Computed values

With PW91, we obtain for HfS8Sn2Zr in No. 12 a hole conductivity effective mass (directional harmonic mean) of 0.690 m_0. Calculations on Sb2SeTe2 in No. 8 with LDA (remark: doubtful: it includes the strain energy of another functional's geometry) yield a formation energy of -0.14 eV atom⁻¹. With PBE, we obtain for the (11-20) surface of Mg4CdSe5 in R3m (8.5 Å film) an electron affinity χ of 3.79 eV. With HSE06, we obtain for the (11-20) surface of Sn2GeSi in R3m (8.6 Å film, hydrogen-capped) an electron affinity χ of 3.31 eV. With PBE+D4, we obtain for a substitutional phosphorus impurity at the silicon site (next to 2 C) in CSi3 in No. 115 (dopant: P, 16.7%) a density of states within about 0.4 eV of the Fermi energy of 0.178 states/eV per atom. Calculations on the (110) facet of MoNb in No. 141 (9.0 Å thick film) with PBE yield a vacuum work function of 4.03 eV. With HSEsol, we obtain for the (100) facet of mercuric sulfate (HgSO4) in No. 31 (6.6 Å thick film) an electron affinity χ of 5.26 eV. Calculations on Ga3In9S5Se6Te in No. 157 with PBE+D3(BJ) yield a hole conductivity effective mass (directional harmonic mean) of 0.207 m_0 and an E_mix (ref. In3GaSe2S2 and In3GaSe2Te2, both P3m1) of -0.213 meV/atom. Calculations on AlInSe3 in No. 155 with PBE yield a formation energy of -0.60 eV atom⁻¹. Calculations on a substitutional gallium impurity at the zinc site in Al2Zn in No. 164 (-3% equibiaxial strain in (0001) ∥ cubic {111}, replacing 1 in every 9) with PBE (remark: doubtful) yield a density of states within about 0.4 eV of the Fermi energy of 0.335 states/eV per atom. With PBEsol, we obtain for the (110) facet of CaF2-type Ga2Pt (10.5 Å thick film) a ⟨d_NN⟩ of 2.543 Å, a slab thickness d between the centres of the outermost atoms of 8.294 Å and a separation of the closest pair of atoms of 2.531 Å. Calculations on a thin (110)-oriented layer of RuSc (≈9 Å thick, Sc → Nb substitution at the outermost Sc sites) with r2SCAN yield a density of states within about 0.2 eV of the Fermi energy of 0.732 states/eV per atom. With RPBE, we obtain for the (001) facet of rutile vanadium dioxide (7.1 Å thick film) (remark: doubtful: it includes the strain energy of another functional's geometry) an E_surf of 1.00 J m-2. With TPSS, we obtain for a nanosheet of AuI4Tl in No. 14 (number of layers: 1) an electron affinity χ of 5.20 eV. With LDA, we obtain for CdHgSSe in No. 156 (remark: doubtful: it includes the strain energy of another functional's geometry) a formation energy of -0.40 eV atom⁻¹. Calculations on the (0001) facet of alpha-quartz silica (5.5 Å thick film) with PBEsol+D3(BJ) (remark: doubtful: it includes the strain energy of another functional's geometry) yield an E_surf of 2.46 J m-2. As measured, SiO2 (quartz, P3121) has a mean surface energy of 0.78 J/m² (powder). With optB88-vdW, we obtain for a neutral vacant iridium site in iridium oxide (IrO2) in No. 136 (calculated in a cell of 24 atoms) a density of states within about 0.4 eV of the Fermi energy of 0.544 states/eV per atom. With vdW-DF2, we obtain for SnGeSi2O8 in C2 a formation energy of -2.04 eV atom⁻¹. Calculations on a neutral vacant lanthanum site in hexagonal lanthanum oxide (30-atom supercell at +1% (0001) epitaxial strain) with PBE (remark: doubtful) yield a total magnetic moment per cell of 2.994 μ_B. With PBE, we obtain for a neutral vacant germanium site (site 1 of 5) in Ge5N8Sn in No. 6 (calculated in a cell of 28 atoms) a total magnetic moment per cell of 4 μ_B. With PBE0, we obtain for Ga4TeSeS2 in P3m1 a calculated E_gap of 1.53 eV. With PBEsol, we obtain for Hf3Pd12Th in No. 164 a formation energy of -0.89 eV atom⁻¹. With PBEsol, we obtain for a thin (001)-oriented layer of Al5Cu (approximately 13 Å thick, {111} in cubic notation, with gallium replacing the outermost aluminum) (remark: doubtful) a density of states within about 0.2 eV of the Fermi energy of 0.339 states/eV per atom. With PBEsol, we obtain for the (100) facet of CCsNO in No. 62 (3.9 Å thick film) a ⟨d_NN⟩ of 1.642 Å, a slab thickness d between the centres of the outermost atoms of 2.669 Å and a separation of the closest pair of atoms of 1.198 Å.